Within DFT (PBEsol), Pb3BPO3 in P63/mmc is found to have a Hill-averaged shear modulus G_H of 24.05 GPa, an isotropic Young's modulus in the Voigt–Reuss–Hill (VRH) scheme of 62.53 GPa, an elastic stiffness constant C11 of 136.5 GPa, an elastic stiffness constant C12 of 63.98 GPa, an elastic stiffness constant C13 of 29.49 GPa and an elastic stiffness constant C33 of 44.14 GPa.